Simulation summary

compound & space group & case & functional & remark & result \\
\hline
single C atom interacting with a perfect free-standing monolayer of 1H-MoS$_2$ & - & - & HSE06-D3(BJ) on r²SCAN+rVV10 geometries & r2SCAN+rVV10 missed the one such barrier measured; bonds of the sheet break open; only between two bound sites, not for getting free; a lower state that displaces an atom of the sheet isn't counted; partly strain, at r2SCAN+rVV10's lattice constant & activation energy for passage through the sheet from the lowest-energy site 1.27 eV \\
NH$_2$/NH-terminated β-Si$_3$N$_4$(0001) (6.0 NH$_2$ nm⁻², 6.0 NH nm⁻²) & - & band of the N-H stretch of hydrogen-bonded NH2 bonded to Si (the higher in wavenumber of 2 such; one mode per cell) at the reacting site before the step N-Hf(NH2)(NMe2)2* + NH3 → N-Hf(NH2)2(NMe2)* + HNMe2 (earlier: Hf(NMe2)4 binds at N-H and loses NMe2 as HNMe2, then NH3 replaces the grafted group's NMe2 with NH2, releasing HNMe2), 1.5 nm² cell & rev-vdW-DF2 & such values missed their lab check in r2SCAN+rVV10 & wave number (harmonic) 3450 cm^-1 \\
amorphous LaAlO3 & - & one Ar atom, at one cell's lowest site, centred 2.52 Å from the nearest atom of the undisturbed glass, closest contact Ar to O 2.73 Å & r²SCAN on r²SCAN+rVV10 geometries & not checked against measurements; a learned potential made the glass & E(host + dissolved gas) − E(host) − E(free gas) 1.09 eV \\
osmium monosilicide & Pm$\bar{3}$m, cubic & freestanding 0.73 nm (100) film, 5 atomic layers, both faces Si-terminated & RPBE on rescaled r²SCAN geometries & not checked against measurements & energy per atom relative to the bulk crystal at 0 K (excess atoms referenced to diamond-structure Si) 0.418 eV atom⁻¹; E$_{excess}$/A$_{nominal}$ at 0 K (surplus atoms vs. diamond Si) 1.90 J/m^2 \\
ordered Hf$_{0.5}$Zr$_{0.5}$O$_2$ & Pc, monoclinic & nearest-neighbor H$_\text{i}$–Sc$_\text{Hf}$ pair, polar orthorhombic phase, Hf and Zr in alternate (001) planes, charge -1, spin 1/2, about C1 symmetry, nucleus: Zr with 7 O at 2.05 to 2.25 Å, 3.54 Å from the atom with the most spin & HSE06 hybrid DFT & hardly checked against measurements for such a metal; this charge is never the stable one; much of the isotropic part may be the PAW potential's error; the isotropic part is numerically unsure by about 3 MHz; the orbital term is left out, and may be large; the isotropic part lacks core polarization & isotropic component of the ⁹¹Zr hyperfine tensor -13.3 MHz \\
amorphous In-Zn oxide (In:Zn = 5:1) & - & O atom (bonded to 3 In; 2.83 Å from the defect) at interstitial H (charge -1; as a hydroxyl; nearest metals Zn at 2.5 Å, Zn at 2.7 Å, In at 2.8 Å, In at 2.8 Å and In at 2.9 Å) & LAK on r²SCAN geometries & such values missed their lab check; a learned potential made the glass; it may ionize in a larger cell; metals trap two of the electrons, and in HSE06 such forms are almost never as stable as charge +1 & ¹⁷O quadrupole coupling C_Q (eQV_zz/h) 4.52 MHz \\
reaction Hf(CH3O)(MeCp)2(NH)* → Hf(CH3O)(MeCp)2N* + H* on Hf/N-terminated HfN(100) & - & - & rev-vdW-DF2 & - & length of the breaking N-H bond in the transition state 1.51 Å; transition-state imaginary-mode wavenumber with immobile slab atoms, sign dropped 1363 cm^-1; transition-state net Bader charge of the adsorbate -1.26 e; zero-point energy contribution to the forward activation barrier -0.08 eV \\
oxygen vacancy in amorphous In–Ga–Zn–O (In:Ga:Zn = 3:2:1) & - & mean over samples & HSE06 + transition-state theory with r²SCAN prefactors & a learned potential made the glass; not checked against measurements & base-10 logarithm of the defect diffusivity in cm²/s at 100 °C, Fermi energy at the conduction band edge, with trapping at charge 0 -20.0 \\